At the r2SCAN+rVV10 level, C2H13B11KNO (C2/m) shows an isochoric specific heat at 298 K of 1.19 J/(g K).
At the r2SCAN level, weberite-type Gd$_{3}$NbO$_{7}$ (C222$_{1}$, #20) shows an isochoric specific heat at 298 K of 0.326 J/(g K).
According to r2SCAN, CdSiN2 (Pna21) has an isochoric specific heat at 298 K of 0.391 J/(g K).
At the r2SCAN level, α-calcium zinc phosphate shows an isochoric specific heat at 298 K of 0.610 J/(g K).
According to r2SCAN, Al2 Ga1 S6 Sc1 (C2/c, #15) has an isochoric specific heat at 298 K of 0.602 J/(g K).
According to r2SCAN+rVV10, Ba2 Ca1 In2 P4 (C2/m, #12) has an isochoric specific heat at 298 K of 0.315 J/(g K).
According to r2SCAN+U, Co1 O24 P6 Ti4 (R$\bar{3}$, #148) has an isochoric specific heat at 298 K of 0.683 J/(g K).
At the r2SCAN+U level, rutile nickel fluoride shows an isochoric specific heat at 298 K of 0.645 J/(g K).
According to r2SCAN+U, LuMoO4 (C2/c) has an isochoric specific heat at 298 K of 0.339 J/(g K).
At the r2SCAN level, Sr6CaZr(BO3)6 (R-3) shows an isochoric specific heat at 298 K of 0.540 J/(g K).
At the r2SCAN level, Ca1 Ge4 O12 Y2 (Cmme, #67) shows an isochoric specific heat at 298 K of 0.500 J/(g K).
According to r2SCAN, B1 Cu1 F5 (C2/c, #15) has an isochoric specific heat at 298 K of 0.741 J/(g K).
According to r2SCAN, LaInO3 (P21/m) has an isochoric specific heat at 298 K of 0.343 J/(g K).
At the r2SCAN level, SrSc$_{2}$O$_{4}$ (strontium scandate) (Pnma, #62) shows an isochoric specific heat at 298 K of 0.575 J/(g K).
According to r2SCAN, Cu2 Mn1 S4 Si1 (I$\bar{4}$2m, #121) has an isochoric specific heat at 298 K of 0.517 J/(g K).
According to r2SCAN, PdF2 (Pa-3) has an isochoric specific heat at 298 K of 0.454 J/(g K).
At the r2SCAN+rVV10 level, InSbS (C2/m) shows an isochoric specific heat at 298 K of 0.263 J/(g K).
At the r2SCAN level, Ge1 Mn1 Rh1 Ti1 (F$\bar{4}$3m, #216) shows an isochoric specific heat at 298 K of 0.325 J/(g K).
At the r2SCAN level, Rb3GaO3 (C2/m) shows an isochoric specific heat at 298 K of 0.410 J/(g K).
At the r2SCAN+rVV10 level, RhBr$_{3}$ (rhodium(III) bromide) (C2/m, #12) shows an isochoric specific heat at 298 K of 0.276 J/(g K).
At the r2SCAN level, Ca3 O18 Sc2 Se6 (R$\bar{3}$c, #167) shows an isochoric specific heat at 298 K of 0.568 J/(g K).
According to r2SCAN, F7 Sr1 Ta1 (P2$_{1}$/m, #11) has an isochoric specific heat at 298 K of 0.462 J/(g K).
At the r2SCAN level, GaAl3O6 (P-1) shows an isochoric specific heat at 298 K of 0.663 J/(g K).
At the r2SCAN level, SrLa2O4 (Fd-3m) shows an isochoric specific heat at 298 K of 0.357 J/(g K).